Simulation summary

Task: estimate the r²SCAN+rVV10 result for cadmium hydroxychloride (Cd(OH)Cl) in P3m1.
Answer: magnetic moment per atom 0.00 Bohr magnetons per atom

Task: estimate the r²SCAN+U result for AlTiReO6 in Cmmm.
Answer: site magnetic moment (max.) 0.40 μB, saturation magnetisation μ_0M_s 0.00 T, spin polarization ratio at the Fermi energy (absolute value) 0.00 % and E(lowest non-FM order) − E(FM) -17 meV per magnetic atom